DFT (r2SCAN) predicts that Re at the W Σ3 (111) symmetric tilt GB with [11̄0] tilt axis (bcc) (substitutional at the most compressed W site, one solute per 0.70 nm²) (remark: this method missed its lab check) has an E_seg vs. substitutional solute in bulk W (E_seg < 0: segregation favored) of -0.73 eV.
DFT (PBEsol) predicts that Ru at the W(001)/TiN(001) coincidence interface (solute coverage 1 atom per 0.80 nm², 8:9 coincidence cell, 45° rotation, TiN strained -0.2% and -0.2%) (remark: not checked against measurements; an idealized interface, with no sites tried inside the TiN) has a solute binding energy at the most stable site relative to a substitutional site in bulk W, negative if bound of -1.55 eV.